Computed values

The 36 Ga atoms in amorphous oxide of Ga and Zn in the atomic ratio 1:1 (quenched sample no. 8, free of defects) was studied in r²SCAN (remark: not checked against measurements; a learned potential made the glass), where its standard deviation over atoms of the initial-state Ga 1s shift equals 0.31 eV, its lowest initial-state Ga 1s binding-energy shift (relative to their mean) equals -0.58 eV and its highest initial-state Ga 1s binding-energy shift (relative to their mean) equals 0.81 eV.